{"compound": "a-GaZnO (Ga:Zn = 5:1)", "system": "O atom (bonded to 2 Ga and 1 Zn at 1.82 to 1.93 Å), quenched sample no. 4, free of defects", "method": "DFT (r2SCAN)", "remark": "such values missed their lab check; a learned potential made the glass", "electric quadrupole coupling constant C_Q of the O-17 nucleus [MHz]": 5.75, "electric field gradient asymmetry parameter": 0.25}
{"compound": "amorphous In-Ga-Zn oxide (In:Ga:Zn = 2:3:1)", "system": "O atom (bonded to 1 Ga and 2 Zn at 1.80 to 1.91 Å), defect-free, quenched sample 4", "method": "DFT (r2SCAN)", "remark": "such values missed their lab check; a learned potential made the glass", "electric quadrupole coupling constant C_Q of the O-17 nucleus [MHz]": 4.67, "electric field gradient asymmetry parameter": 0.65}